Simulation summary

HSE06 gives carbon at an interstitial site near the interface of nitrided SiO2 with the polar basal faces of 4H-SiC (0.6 Å into the amorphous SiO2 from interface 2, the C face, (000-1), of 4H-SiC against nitrided SiO2, bonded to 1 C + 3 Si at charge +2, bonded to 1 C + 2 Si at charge -4) (remark: one site in one model; its depth differs with its charge) a net spin moment (charge state +2) of 0.00 μB, a length of the C atom's shortest bond, to C (charge state +2) of 1.276 Å and an intrinsic atomic orbital (IAO) charge of the C atom (charge state +2) of -0.67 e.